Computed values

Ba3Ga2As4 (C2/m)
functional: r2SCAN+rVV10
interband contribution to ε2 at 0.5 eV: 1.5
interband contribution to ε2 at 0.75 eV: 1.3
interband contribution to ε2 at 1 eV: 2.4
interband contribution to ε2 at 1.25 eV: 2.2
interband contribution to ε2 at 1.5 eV: 3.4
interband contribution to ε2 at 2 eV: 7.5

EuCdPb (P63mc)
functional: DFT-r2SCAN
interband contribution to ε2 at 0.5 eV: 19
interband contribution to ε2 at 0.75 eV: 17
interband contribution to ε2 at 1 eV: 17
interband contribution to ε2 at 1.25 eV: 20
interband contribution to ε2 at 1.5 eV: 19
interband contribution to ε2 at 2 eV: 39